Formula & Theory & Remark & Electron barrier [eV] & Hole barrier [eV] \\
\hline
Ni$_{2}$B(101) (I4/mcm) on BaMg$_{2}$As$_{2}$(0001) (P$\bar{3}$m1) & r2SCAN+rVV10 with HSE06 band edges & this method failed a lab check: a barrier's change between two metals on one substrate & 0.58 & 0.99 \\
Mo$_{2}$N(001) (I4$_{1}$/amd) on CoO(100) (Fm$\bar{3}$m) & r2SCAN+rVV10 with HSE06 band edges & this method failed a lab check: a barrier's change between two metals on one substrate & 1.60 & 2.02 \\